Calculated properties

Crystal & System & Functional & Remark & Infrared intensity per cell, sum of the two in-plane polarizations [km/mol] \\
\hline
(101) surface of α-cristobalite SiO$_2$ with 4.9 Q³ silanols/nm² & band of the O-H stretch of OH bonded to Hf (the 3rd highest in wavenumber of 3 such; one mode per cell) at the reacting site before the step Hf-O-H* + Hf(NMe2)4 → Hf-O-Hf(NMe2)3* + HNMe2 (earlier: HfCl4 binds at O-H and loses Cl as HCl, then H2O replaces the grafted group's Cl with OH, releasing HCl (three times)), cell area 1.6 nm² & DFT-PBEsol & not checked against measurements; rough, from few k-points & 53 \\